Simulation summary

## cubic LiMgPdSi (F-43m)
DFT (r2SCAN) results
average volume per atom: 14.2 Å³/atom

## monoclinic Br4CdCl2PbRb2 (P21/c)
r2SCAN+rVV10 results
average volume per atom: 32.7 Å³/atom

## rhombohedral BiCaCu3Pd (R3m)
DFT (r2SCAN) results
average volume per atom: 16.9 Å³/atom

## tetragonal As2Be5Se3Zn (I-4m2)
r2SCAN+rVV10 results
average volume per atom: 16.7 Å³/atom

## (BF3)3(OF2)2 (C2)
r2SCAN+rVV10 results
average volume per atom: 12.8 Å³/atom

## tetragonal CdIn2P4Sn (I-4)
DFT (r2SCAN) results
average volume per atom: 25.6 Å³/atom

## Cd4TeSe3 (P-43m)
r2SCAN+rVV10 results
average volume per atom: 29.9 Å³/atom

## ScAl20N19 (P3m1)
DFT (r2SCAN) results
average volume per atom: 11.0 Å³/atom